Calculated properties

formula, space group, functional, volume [Å³ per atom]
TaTi2Se6, C2/m, HSE06+D3(BJ), 20.8